Simulation summary

When HfIrRh2 (P4/mmm) is calculated with r²SCAN, the ΔHf is -0.8 eV/atom. When ZrSH2 (R3m) is calculated with r²SCAN, the ΔHf is -1.0 eV/atom. When ordered MgS0.25Te0.75 (P3m1) is calculated with r2SCAN+D3(BJ), the ΔHf is -1.2 eV/atom. We ran LDA on Na2SrSiO4 (I-42m) (remark: doubtful: it includes the strain energy of another functional's geometry) and found that its ΔHf is -2.8 eV/atom. We ran r²SCAN on CsPdI3 (C2/m) and found that its ΔHf is -1.0 eV/atom. When Ag2InScSe3S (P1) is calculated with GGA-PBEsol, the ΔHf is -0.7 eV/atom. When Y2LaNi (P4mm) is calculated with HSE06 (remark: doubtful: it includes the strain energy of another functional's geometry), the ΔHf is -0.1 eV/atom. When La2AgIn3 (Cm) is calculated with AM05 (remark: doubtful: it includes the strain energy of another functional's geometry), the ΔHf is -0.5 eV/atom.